Calculated properties

P substituting for In near the interface of Al2O3 with In-terminated InP(001), 0.4 Å from interface 1 toward the InP bulk, top cation-terminated (001) InP/Al2O3 boundary, bonds to 3 O + 2 P by HSE06 (remark: one site in one model; one charge is only metastable; this method missed its lab check) → -1/-2 trap level above the InP valence band edge 1.52 eV, E_C − E_t (-1/-2, InP) -0.20 eV, (-1/-2) charge transition level above the a-Al2O3 VBM 3.24 eV, CTL (-1/-2) depth below the a-Al2O3 CBM 2.20 eV